Computed values

[HSE06 on r2SCAN+rVV10 geometries] Hf0.75Zr0.25O2:La (Pca2₁, 6.25% cation-site substitution, 1.56% of O sites vacant for charge balance), zero stress, single Hf23Zr7La2O63 SQS, homogeneous polarization switching via the tetragonal phase (remark: the tetragonal structure is distorted): theoretical band gap (at the transition state) = 5.76 eV